First-principles data

Formula, Space group, Case, Method, Remark, Result
hydroxylated (-111) face of monoclinic-phase ZrO2 bearing 4.5 bridging OH groups per square nanometer, -, "N atom (in C6H6N; bonded to H and C, and to Zr of the surface) of the adsorbed product of the step OH* + aniline → NHPh* + H2O, adsorption density 0.75 nm⁻²", r2SCAN ΔSCF on r2SCAN+rVV10 geometries, "its lab check passed, but had no case like this; the product may have lower forms", "N 1s binding energy (referenced to the vacuum level of the adsorbate-free surface, calibrated to one measured line) 401.98 eV"
alpha-aluminium oxide, No. 167, "Ga substituting for Al, μ_tot(q = -1) = 1 μB, μ_tot(q = -2) = 0 μB", HSE06 + one-dimensional multiphonon theory, "one charge is never the lowest (negative U); such values missed their lab check badly, and real capture can be far faster", "σ_n(T = 300 K) for direct multiphonon capture of an electron at a defect of charge -1 1.3e-16 cm²; σ_n(T = 150 K) for direct multiphonon capture of an electron at a defect of charge -1 2.1e-17 cm²; σ_n(T = 450 K) for direct multiphonon capture of an electron at a defect of charge -1 3.2e-16 cm²; direct multiphonon rate coefficient for electron capture at T = 300 K into the defect with initial charge q = -1 2.4e-09 cm³/s; activation energy of the electron capture cross-section near 300 K, charge state -1 0.06 eV"
Si(100)-(2×1) with the dangling bond of every dimer atom saturated by one H, -, "surface Si atom (bonded to 3 Si, and to Zr of the adsorbate; 0.2 Å above the adsorbate-free surface's top heavy atom) beside the adsorbed product of the step Si-H* + Zr(NMe2)4 → Si-Zr(NMe2)3* + HNMe2, adsorption density 0.85 nm⁻²", HSE06 ΔSCF on r2SCAN+rVV10 geometries, "its lab check passed, but had no case like this; the product may have lower forms", "Si 2p3/2 binding energy (referenced to the vacuum level of the adsorbate-free surface, calibrated to one measured line) 103.55 eV; Si 2p3/2 binding energy shift relative to the substrate peak -0.36 eV"
bilayer of α-In2Se3-type Ga2Se3 (fourfold side up) on α-In2Se3-type Ga2Se3 (fourfold side down) midway between AbBcA BcAaB and AbBcA CaBbC stacking, -, "atomic planes listed from the bottom, A/B/C for anions and a/b/c for cations", LDA, not checked against measurements, energy relative to AbBcA BcAaB stacking 27.50 meV per unit cell; d_int (distance between the layers' facing atomic planes) 3.124 angstrom